DFT results

compound & symmetry & functional & remark & nFET on-current I$_{on}$ [μA/μm] \\
\hline
rhombohedral YBi$_3$Se$_6$ & No. 148 & DEVSIM, from AMSET on HSE06's bands & with a gap too narrow to bar tunnelling & 90 \\
orthorhombic Ba$_2$HgS$_3$ & No. 62 & DEVSIM, from AMSET on HSE06's bands & - & 559 \\
rhombohedral YBi$_3$S$_6$ & No. 148 & DEVSIM, from AMSET on HSE06's bands & with a gap too narrow to bar tunnelling & 65.9 \\